formula & space group & case & theory & remark & result \\
\hline
otherwise clean GaN(10-10) & - & reaction NH2* → NH* + H* (decomposition of an adsorbed fragment; the group's H moves to a surface N atom that is three or more bonds from its site, and its N atom bonds to a surface Ga atom that is two bonds from its site) at two bonded surface atoms (Ga-NH2 and N-H), 1.32 nm² cell & rev-vdW-DF2//r2SCAN+rVV10 & r2SCAN+rVV10 missed its lab check on barriers & activation energy from an intermediate 1.45 eV; reverse reaction barrier 1.09 eV \\
amorphous SiO$_{2}$ with a surface OH density of 4.1 nm⁻² & - & band of the bend of OH bonded to Si (mixed with the Si-O stretch of OH bonded to Si; motion of the slab's own bonds; one mode per cell) at the reacting site after the step O-H* + SiCl4 → O-SiCl3* + HCl, computational cell 1.5 nm² in area & rev-vdW-DF2 & not checked against measurements; one small patch, and a learned potential made the glass; the product may have lower forms; less sure, as it couples to atoms that were held & infrared intensity I$_{⊥}$ (per cell, field perpendicular to the surface plane) 3.9 km/mol \\
polar orthorhombic (Pca21) Hf$_{0.5}$Zr$_{0.5}$O$_{2}$ with Er on 6.25% of the cation sites and compensating vacancies on 1.56% of the O sites & - & no applied stress, one SQS realization with cell contents Hf$_{15}$Zr$_{15}$Er$_{2}$O$_{63}$ & DFT (LDA) & not checked against measurements & unit-cell dimension a 5.206 Å; unit-cell dimension along the b axis 5.011 Å; unit-cell edge c 5.040 Å \\
Ga$_{4}$NiY & Cmcm & crystal structure from r2SCAN, cell edges a, c, b in order of increasing length & r2SCAN + spin-orbit coupling + Boltzmann transport with a constant mean free path & not checked against measurements & orbital contribution to the transverse MR ratio (3-axis avg., B·λ = 100 T·nm) 3.1 %; orbital contribution to the transverse MR ratio (3-axis avg., B·λ = 1000 T·nm) 58 %; three-axis-averaged longitudinal orbital magnetoresistance at Bλ = 100 T·nm 1.2 %; three-axis-averaged longitudinal orbital magnetoresistance at Bλ = 1000 T·nm 18 % \\
cuprite (Cu$_{2}$O) & - & $\mathrm{K_{Cu}}$ & DD-RSH-CAM & - & single stable charge state of the dopant 0.00 e \\
cubic rocksalt (B1) AlN with zinc and zirconium substituting 8.33% and 8.33% of the cations, respectively & - & no applied stress, one SQS realization with cell contents Al$_{40}$Zn$_{4}$Zr$_{4}$N$_{48}$ & r2SCAN+rVV10 & - & effective coordination number of Al 5.9; mean interatomic distance from Al to its bonded neighbors 2.038 Å; effective coordination number of Zr 5.9; mean interatomic distance from Zr to its bonded neighbors 2.145 Å; effective coordination number of Zn 5.8; mean interatomic distance from Zn to its bonded neighbors 2.140 Å \\
the gas-phase dissociation SrCl2 → SrCl + Cl & - & - & r2SCAN-D4//ωB97X-D3(BJ) & not checked against measurements & BDE(0 K) 4.91 eV \\
the reaction CH3C(C)CHC(C)CH3* → CH3C(C)CH* + CH3CC* on Ru(0001) precovered with 3.9 N per nm² & - & 1.02 nm² cell & rev-vdW-DF2 & this method missed its lab check on clean surfaces' barriers; the layer rearranges into a higher form than its reference, and a lower one may exist; the search may have missed a lower arrangement of the layer & activation energy (E$_{a}$) relative to the adsorbed reactant state 1.49 eV; E$_{a}$,rev (from separately adsorbed products) 0.69 eV; transition-state destabilisation relative to the clean surface, both energies referenced to the gas (positive = less stable) 1.00 eV \\
CdTe & F$\bar{4}$3m & substitutional Mg on the Cd site at the Cd-core 30° Shockley partial, Burgers vector 1/6⟨112⟩, line along ⟨110⟩, glide plane (111), core structure: glide set, unreconstructed, one defect per 18.5 Å of line & HSE06 on r2SCAN geometries & not checked against measurements & ground-state charge of the core-segregated defect with E$_{F}$ at the middle of the band gap 0.00 e; thermodynamically stable defect charge state in bulk, midgap Fermi level 0.00 e \\
pristine RuAl (110) facet & - & C atom (bonded to H, 2 C and Ru; one of 4 alike) of intact adsorbed (benzene)(1,3-cyclohexadiene)ruthenium, coverage 1.00 × 10¹⁴ cm⁻² & PBEsol ΔSCF on r2SCAN+rVV10 geometries & its lab check passed, but had no case like this; partly dissociated, with a bond stretched by over 18%; at best metastable, as a reacted form is lower & C 1s binding energy (referenced to the Fermi level, calibrated to one measured line) 284.46 eV \\
amorphous InGaZnO4 of low density (5.53 g/cm³) & - & Zn atom (neighbours O at 1.88, 1.92 and 1.93 Å; nearest metal In at 3.09 Å; 2.01 Å from the defect) at an O vacancy (charge +1; the missing O was bonded to 1 In, 1 Ga and 2 Zn; nearest metals Ga at 1.8 Å, Zn at 2.0 Å, In at 2.3 Å, Zn at 2.6 Å and Ga at 3.5 Å) & LAK on r2SCAN geometries & a learned potential made the glass; this form is never the stable one in HSE06 & site-projected s spin magnetisation (PAW sphere) 0.030 electrons; spin-up minus spin-down p occupancy of the atom's PAW sphere 0.034 electrons; n$_{d}$↑ − n$_{d}$↓ in the atom's PAW sphere 0.008 electrons \\
gas-phase dissociative electron attachment e⁻ + SnMe2F2 → SnMeF2 + CH3⁻ & - & - & ωB97M-V//ωB97X-D3(BJ) & not checked against measurements & thermochemical threshold at 0 K 2.90 eV \\
gas-phase dissociative electron attachment e⁻ + Mo(CO)5(CNMe) → Mo(CO)5⁻ + CNMe & - & CNMe: methyl isocyanide & ωB97M-V//ωB97X-D3(BJ) & not checked against measurements & thermochemical threshold at 0 K -0.01 eV \\
the reaction Al(CH3)ClF* → Al(CH3)F* + Cl* on Al/Ir-terminated IrAl(110) & - & - & rev-vdW-DF2 & - & TS Al···Cl distance (bond cleavage) 3.18 Å; modulus of the imaginary harmonic frequency of the transition structure on a rigid slab 39 1/cm; net QTAIM charge on the adsorbate in the transition state -0.13 e; ZPE correction to the forward barrier -0.01 eV \\
As$_{2}$Se$_{3}$ & C2/m & $\mathrm{Cl_{Se}}$, 4i Wyckoff site, 3 As neighbours, mean distance 2.62 Å & DD-RSH-CAM & this method missed its lab check & (-1/+1) CTL above the VBM 0.76 eV; (-1/+1) CTL below the CBM 0.18 eV \\
AlAs & F$\bar{4}$3m & fully relaxed (111)[1$\bar{1}$0] shear deformation & DFT (r2SCAN) & - & effective elastic constant of the slowest sound wave at shear strain γ = 31.5% 4.0 GPa \\